DFT results

hexagonal Fe₆Al₂B (P6̄2m, #189), neutral Fe vacancy (V(Fe)) (13-fold site), 27 atoms/cell by PBEsol -> density of states within about 0.4 eV of the Fermi level 0.747 states/eV per atom, spin polarisation near the Fermi level -28.32 %, net spin moment of the cell 33.35 μB, largest spin moment on one atom 2.284 μB
monoclinic Pt₂Ni₃CuAl₆ (Cm, #8), Ga replacing Pt (Ga(Pt)) (next to 8 Al, 1 Cu, 4 Ni and 1 Pt), on 1 of 6 sublattice sites by r2SCAN -> density of states within about 0.4 eV of the Fermi level 0.266 states/eV per atom